Simulation summary

formula & symmetry & theory & remark & result & experiment \\
\hline
CN3Ta2V2 & P3m1 & DFT (PBE) & - & energy of formation -0.88 eV/atom & - \\
gamma-gallium selenide & - & r2SCAN+D3(BJ) & - & energy of formation -0.68 eV/atom & GaSe (phase not stated): formation enthalpy = -158.99 kJ/mol (298 K) \\
As4LaMg4Rb & P2/m & DFT (PBEsol) & - & mean distance from the La site to its 6 nearest neighbours 3.136 Å & - \\
NaGaSe2 & I4/mcm & DFT (PBEsol) & without LO-TO splitting & top optical phonon 284 cm-1 & - \\